- Pb3HgCd2Ni6 (space group #187): GGA-PBEsol (remark: doubtful: it includes the strain energy of another functional's geometry) excess enthalpy over a mechanical mixture of P-6m2 Ni2CdPb and P-6m2 Ni2HgPb 1.598 meV per atom